Simulation summary

HSE06 on r2SCAN geometries predicts that an In atom (bonded to 5 O; 2.92 Å from the defect) at an O vacancy (charge +2; the missing O was bonded to 2 In and 1 Ga; nearest metals In at 2.6 Å, In at 2.6 Å, Zn at 2.8 Å, In at 2.9 Å and Ga at 3.1 Å) in amorphous InGaZnO4 (cooled at 270 K/ps) (remark: such values missed their lab check, which had only other elements; a learned potential made the glass) has a QCC C_Q for In-115 of 487 MHz.

HSE06 on r2SCAN geometries predicts that an In atom (bonded to 6 O; 3.67 Å from the defect) at interstitial H (charge -1; as H on metal; nearest metals In at 2.0 Å, In at 2.0 Å, Zn at 2.4 Å, Zn at 2.8 Å and In at 3.6 Å) in a-InGaZnO (In:Ga:Zn = 5:1:3) (remark: such values missed their lab check, which had only other elements; a learned potential made the glass; usually not the lowest form at this charge) has a QCC C_Q for In-115 of -64 MHz.